| compound | space group | case | theory | remark | result |
|---|---|---|---|---|---|
| reaction AlH3(N(CH3)3)* → AlH2(N(CH3)3)* + H* on Al-terminated RuAl(100) precovered with 5.6 Cl per nm² | - | surface cell area 1.07 nm² | RPBE//rev-vdW-DF2 | the search may have missed a lower arrangement of the layer; any barrier to entering the layer is left out | energy of the transition state relative to the gas-phase reactant -1.35 eV |
| an extra Co atom in amorphous SnO2 | - | charge +2, Fermi level at mid-gap, mean over cells' lowest sites | DD-PBE0 on r²SCAN geometries | not checked against measurements; a learned potential made the glass | solution energy (against a free Co atom) -7.66 eV |
| cubic SiC (3C, F-43m) with 6.25% of the carbon atoms replaced by titanium (3.0×10²¹ cm⁻³) | - | ordered doping, neutral 3m-symmetry centers, lattice parameters constrained to undoped r2SCAN values, excluding spin-orbit coupling | HSE06 on r²SCAN geometries | not checked against measurements; the conduction band edge is ill-defined | shift on doping of the lowest level into which the conduction band edge splits -3.453 eV; spectral weight of the lowest level into which the conduction band edge splits 7 %; shift on doping of the second-lowest level into which the conduction band edge splits -1.004 eV; spectral weight of the second-lowest level into which the conduction band edge splits 28 %; shift on doping of the third-lowest level into which the conduction band edge splits 0.389 eV; spectral weight of the third-lowest level into which the conduction band edge splits 49 % |
| W(110)/a-HfO2/W(110) stack with 6.2 extra O atoms per nm² | - | N on O's site (1.3 Å outside the electrode's outer plane; nearest its centre are N at 0.0 Å, W at 2.0 Å and W at 2.1 Å) in a stack | PBEsol on r²SCAN geometries | atoms' shifts narrowly missed their lab check; one small model of the interface; the stack has a lower, rebuilt form | initial-state O 1s binding-energy shift caused by the defect (one atom 3.5 Å from the defect's centre, the higher in value of 2 sorts there) 0.03 eV; initial-state W 4f binding-energy shift caused by the defect (one atom 3.6 Å from the defect's centre) 0.03 eV; initial-state W 4f binding-energy shift caused by the defect (one atom 3.7 Å from the defect's centre) 0.05 eV |
| a-InGaZnO (In:Ga:Zn = 1:3:2) | - | O atom (bonded to 2 Ga and 1 Zn; 3.64 Å from the defect) at interstitial H (charge -1; as a hydroxyl; nearest metals Ga at 2.4 Å, Ga at 2.7 Å, Ga at 2.7 Å, In at 2.7 Å and In at 2.8 Å) | HSE06 on r²SCAN geometries | such values missed their lab check; a learned potential made the glass; metals trap two of the electrons, and in HSE06 such forms are almost never as stable as charge +1 | quadrupole coupling C_Q of ¹⁷O 4.56 MHz |
| gaseous P(SH)3 | - | name: tris(sulfanyl)phosphine | G0W0@ωB97X-D3(BJ)//ωB97X-D3(BJ) | not checked against measurements | binding energy of occupied level 8 (counted from the highest, with levels of like energy grouped) 22.8 eV; binding energy of occupied level 9 (counted from the highest, with levels of like energy grouped) 24.7 eV |
| the reaction HI* → H* + I* on Ir(111) precovered with 2.9 CH2CHCH2 per nm² | - | 1.03 nm² cell | rev-vdW-DF2 | not checked against measurements; an adsorbed state may be short-lived | reaction energy (each species adsorbed separately) -1.64 eV |
| aqueous cleavage of the Ti-N bond of Ti(OOH)(OH)2-NHTi(OH)3 (a cluster model of titanium nitride in peroxide) by acid hydrolysis with H3O⁺ | - | 1 M etchant, +3 explicit H2O, hydrolytic cleavage | ωB97M-V/SMD//B3LYP-D4 | this method missed its lab check; the metal has fewer neighbors than in many solids, so may react far more easily than its film; the metal may hold too few waters; ωB97M-V's barriers on metals are below measured ones; forms with a further bridge, which can be much lower, were left out | gas-phase electronic part of the Gibbs energy barrier at 25 °C 74.8 kJ/mol; continuum solvation part of the Gibbs energy barrier at 25 °C -43.4 kJ/mol; zero-point part of the Gibbs energy barrier at 25 °C -7.9 kJ/mol; thermal enthalpy part of the Gibbs energy barrier at 25 °C -0.1 kJ/mol; entropic (-TΔS) part of the Gibbs energy barrier at 25 °C 0.0 kJ/mol |
| sinoite (disilicon dinitride oxide) | - | vanadium substituting for silicon, charge -1, spin 1, about C1 symmetry, nucleus: V with 1 O at 1.81 Å and 3 N at 1.92 to 1.95 Å, part of the defect and with the most spin | DFT-HSE06 | transition-metal guests' couplings missed their lab check; the orbital term is left out, and may be large | principal ⁵¹V hyperfine value (smallest in size) -54.2 MHz; principal ⁵¹V hyperfine value (middle in size) -85.3 MHz; principal ⁵¹V hyperfine value (largest in size) -155 MHz; core-polarization part of the isotropic ⁵¹V hyperfine coupling -228 MHz |
| a Si dangling bond (backed by two Si and one Ge) near the interface of SiO2 on Si0.75Ge0.25(110) strained to Si | - | 0.8 Å into the Si0.75Ge0.25 from interface 2, total charge 0, reaction: Si• + H2O → Si-OH + H | DFT-HSE06 | one path at one site in one model; the bonds that change differ from those named; the released atom ends up bonded, not free; an end point may not be fully relaxed; not checked against measurements | reverse barrier 0.42 eV |
| dissociation of adsorbed CO2 into CO* and O* on Al-terminated ZrAl3(110) (D0₂₃ structure) | - | - | harmonic transition-state theory on optB88-vdW//rev-vdW-DF2 | the same calculation in rev-vdW-DF2 missed its lab check on barriers | log10 of the forward rate constant in s⁻¹ (200 °C) 11.8; log10 of the forward rate constant in s⁻¹ (300 °C) 12.0; log10 of the forward rate constant in s⁻¹ (400 °C) 12.2; log10 of the backward rate constant in s⁻¹ (300 °C, per site at unit coverages) 0.1; log10 of the reaction probability per collision from the gas (300 °C) 0.0 |
| α-alumina | - | complex of carbon substituting for oxygen and lanthanum substituting for aluminum, charge -1, spin 1/2, about C1 symmetry, nucleus: La with 7 O at 2.15 to 3.03 Å and 1 C at 2.32 Å, part of the defect, 2.32 Å from the atom with the most spin | DFT-HSE06 | - | net spin on the atom (in its Voronoi cell) 0.094 electrons; net s spin on the atom (in its PAW sphere) 0.010 electrons; net p spin on the atom (in its PAW sphere) 0.024 electrons; net d spin on the atom (in its PAW sphere) 0.046 electrons; net f spin on the atom (in its PAW sphere) 0.018 electrons |
| beta-Si3N4 | P63/m | C on Si's site next to Hf on Si's site, charge +1, spin 1/2, about C1 symmetry, nucleus: Si with 4 N at 1.70 to 1.77 Å, 3.28 Å from the atom with the most spin | DD-PBE0 on HSE06 geometries | the isotropic part lacks core polarization | isotropic ²⁹Si hyperfine coupling a 4.70 MHz; axial ²⁹Si hyperfine coupling b (A∥ = a + 2b) -0.69 MHz |
| extra tin atom in phosphosilicate glass with a 1:8 P-to-Si ratio | - | q = 0, average of the lowest-energy sites of the cells | DD-PBE0 on r²SCAN geometries | not checked against measurements; the glass is a bond-switching model | solution energy (against a free Sn atom) -1.20 eV |
| gallium nitride (GaN) | - | complex of boron substituting for gallium and beryllium substituting for gallium, charge 0, Cs symmetry, local vibrational mode: the 5th highest of 11, in a phonon gap | DFT-r2SCAN | - | share of the mode's kinetic energy (on an N 1.69 Å from the defect's Be) 0.04 |
| N on O's site with added H near the interface of amorphous Al2O3 on ZnO(11-20) | - | in the ZnO, 2.3 Å away from interface 1 | DFT-HSE06 | one site in one model; the passivant doesn't stay bonded at the defect; this method missed its lab check | isotropic N-14 hyperfine coupling of the atom with the most spin (charge state +1) 28.5 MHz |
| polar orthorhombic (Pca21) Hf0.5Zr0.5O2 with Li on 6.25% of the cation sites and compensating vacancies on 4.69% of the O sites | - | stress-free, one quasi-random Hf15Zr15Li2O61 cell | DFT-r2SCAN | not checked against measurements; the polar phase is strongly distorted | Hill bulk modulus 187 GPa; Hill shear modulus 83 GPa |
| tetragonal strontium titanate | - | chromium substituting for titanium, charge -1, spin 3/2, about C1 symmetry, nucleus: O with 1 Ti at 1.87 Å, 1 Cr at 1.98 Å and 3 Sr at 2.67 to 2.76 Å, 1.98 Å from the atom with the most spin, mean of 3 alike | DFT-HSE06 | some of the distortion may be the host's own; its structure isn't quite that of the measured centre | net p spin on the atom (in its PAW sphere) -0.003 electrons |
| Al2SbAs | P-4m2, #115 | bismuth substituting for arsenic, alloy with ordered site occupancies | DFT-HSE06 | - | distance from the Bi atom to its nearest neighbour, Al (charge 0) 2.68 Å; displacement of the Bi atom from the lattice site (charge 0) 0.00 Å |
| bixbyite indium oxide | - | complex of magnesium substituting for indium and a vacancy on the indium sublattice, on In bonded to 6 O at 2.18 Å on average and In bonded to 6 O at 2.19 Å on average, magnetization 4 μB per cell at charge +2 and 3 μB per cell at charge +1 | DD-r²SCAN | the same atoms are lower as another defect; the host itself traps this carrier about as well | transition level above valence band (+2/+1) 1.01 eV; transition level below conduction band (+2/+1) 2.51 eV |
| a-InGaZnO (In:Ga:Zn = 2:3:1) | - | In atom (bonded to 5 O; to 4 O without the defect; 3.90 Å from the defect) at an O vacancy (charge 0; the missing O was bonded to 2 Ga and 1 Zn; nearest metals Ga at 0.9 Å, Ga at 2.0 Å, Zn at 2.2 Å, Zn at 2.9 Å and Ga at 3.2 Å) | HSE06 on r²SCAN geometries | such values missed their lab check, which had only other elements; a learned potential made the glass; includes a lasting rearrangement of the glass | quadrupole coupling C_Q of ¹¹⁵In -288 MHz |
| tetragonal P42/nmc ZrO2 with Mg and W substituting 6.25% and 6.25% of the cations, respectively | - | fully relaxed Zr28Mg2W2O64 supercell, one special quasi-random structure | r²SCAN+rVV10 | the tetragonal cell is distorted, and is tetragonal only on average | mean Born effective charge of Mg 2.33 e; mean Born effective charge of Zr 5.42 e; mean Born effective charge of W 6.83 e; mean Born effective charge of O -2.66 e |
| clean Al(111) | - | C atom (in C6H7; bonded to 3 C, and to Al of the surface) of reacted Pt(MeCp)Me3 (split into C3H9Pt (on Al) and C6H7 (on Al)), at a coverage of 0.91/nm² | PBEsol ΔSCF on r²SCAN+rVV10 geometries | not checked against measurements; other products may be lower; a charge-transfer final state, so the main line may lie higher | core-level C 1s binding-energy shift (relative to C bonded to 3 C and Pt in gaseous Pt(MeCp)Me3, after adding the adsorbate-free surface's work function) -1.38 eV |
| La interstitial in a-Ni50Ta50 | - | starting positions at the largest voids, after relaxation, mean over sites | RPBE on r²SCAN geometries | the same calculation in r2SCAN missed its lab check; a learned potential made the glass; single hops understate the barrier to diffusion | barrier of the easiest single hop 1.65 eV |